Q: What does DFT (PBEsol) give for Li2GeF6 [P321]?
A: The ΔEf is -2.76 eV atom⁻¹.

Task: estimate the DFT (r2SCAN) result for RuAu7 [Fm-3m].
Answer: average volume per atom 17.0 Å^3/atom

Task: estimate the PBEsol+SOC result for KUCuS3 [Cmcm].
Answer: D(E) averaged from about 0.4 eV below to about 0.4 eV above EF 0.878 states/eV per atom, maximum local spin moment 1.622 μB and largest single-atom μ_orb (magnitude) 2.163 μB

Q: What does DFT (PBEsol) give for Ni2Mo3O8 [P63mc] (remark: doubtful: this method may have relaxed the cell to another structure than the given one)?
A: The average volume per atom is 11.0 Å^3/atom.